LAK + Landauer transport gives Si at the grain boundary of a Σ5 (001) twist bicrystal of fcc Cu (substitutional (Cu replaced), solute loading 3.13 atoms per nm²) (remark: the same calculation in r2SCAN missed its lab check on pure metals' clean boundaries; the solute changed the boundary's structure; may not be converged) a Δγ_GB (specific resistance change from the clean GB) of 0.161 fΩ m², a resistance-area product of 0.318 fΩ m², a R̄ of 26.0 % and a Landauer conductance per unit area of 0.8173 ×10¹⁵ S/m².
PBEsol + SOC + Landauer transport gives C at the asymmetric grain boundary (Σ75, 52.2°, (3 -4 0)/(2 -11 10)) in face-centered cubic Ir (lowest-energy configuration from the search, coverage 3.61 nm⁻²) (remark: the same calculation in r2SCAN missed its lab check on pure metals' clean boundaries) a Δγ_GB (specific resistance change from the clean GB) of 0.073 fΩ m², a resistance-area product of 0.685 fΩ m², an average electron reflection coefficient, incident from the (3 -4 0) grain of 57.3 %, an average electron reflection coefficient, incident from the (2 -11 10) grain of 56.7 % and a Landauer conductance per unit area of 0.8321 ×10¹⁵ S/m².
r²SCAN + Landauer transport gives Mg at the Σ3 (112)[1-10] coherent twin boundary in bcc W (substitutional (W replaced), solute loading 2.71 atoms per nm²) (remark: this method missed its lab check on pure metals' clean boundaries; the functionals differ widely on the added resistance; may not be converged) a Δγ_GB (specific resistance change from the clean GB) of 0.448 fΩ m², a resistance-area product of 1.44 fΩ m², a R̄ of 54.7 % and a Landauer conductance per unit area of 0.3792 ×10¹⁵ S/m².
PBEsol + Landauer transport predicts that Si at the (21-31) twin boundary in hcp Ru (substituting for Ru, 1.07 solute atoms per nm²) (remark: the same calculation in r2SCAN missed its lab check on pure metals' clean boundaries; may not be converged) has a Δγ_GB (specific resistance change from the clean GB) of 0.078 fΩ m², a resistance-area product of 0.845 fΩ m², a R̄ of 56.1 % and a Landauer conductance per unit area of 0.6637 ×10¹⁵ S/m².